compound  symmetry  system  theory  remark  energy of substitution [eV]
AlMn  P4/mmm  substitutional Au on the Al site (Au_{Al}), 1 in 16  r²SCAN  doubtful: it includes the strain energy of another functional's geometry  0.51
NiAs-type CuSn  P63/mmc  substitutional Mg on the Sn site (Mg_{Sn}), 1 in 16  mBEEF  doubtful: it includes the strain energy of another functional's geometry  -0.20
Sc2Sr2BaO6  I4/mmm  substitutional Bi on the Sr site (Bi_{Sr}), 1 in 6  r2SCAN+D3(BJ)  doubtful: it includes the strain energy of another functional's geometry  5.67
C54 TiSi2  Fddd  substitutional Mo on the Si site (Mo_{Si}), 1 in 24  PBEsol  -  1.88